Computed values

Ca1 Cr1 O4 (I4$_{1}$/amd), (001) plane strained biaxially by -1.5% by DFT (PBE) => lowest optical phonon at the zone centre (negative if imaginary) 64.56 cm⁻¹, mean electronic relative permittivity 3.616, long-wavelength refractive index (mean over directions) 1.901, birefringence (extraordinary less ordinary index) 0.108
B2 AlPd, uniaxial [110] strain of -0.8% by PET-OMAD-S (machine-learned potential) => lowest optical phonon at the zone centre (negative if imaginary) 232.8 cm⁻¹
Nd1 Pb1 Sn2 (P4/mmm) by PET-OMat-S (machine-learned potential) => lowest optical phonon at the zone centre (negative if imaginary) 57.83 cm⁻¹
rock-salt SrTe (Fm-3m), +1.6% biaxial strain in the (001) plane, other dimensions held by MACE-MPA-0 (machine-learned potential) => lowest optical phonon at the zone centre (negative if imaginary) 96.53 cm⁻¹
Cu1 S4 Y2 (I4/mmm) by SevenNet-0 (machine-learned potential) => lowest optical phonon at the zone centre (negative if imaginary) -103.2 cm⁻¹
Hg2 S1 Se1 (P$\bar{4}$m2), (100) plane strained biaxially by -3.6% by Stillinger-Weber (force field) => lowest optical phonon at the zone centre (negative if imaginary) 66.17 cm⁻¹
As6 Ga7 P1 (R3) by GFN1-xTB (tight binding) => lowest optical phonon at the zone centre (negative if imaginary) 68.37 cm⁻¹
Ge1 Si1 Ti2 (P2/m) by PET-OMAD-S (machine-learned potential) => lowest optical phonon at the zone centre (negative if imaginary) 127.0 cm⁻¹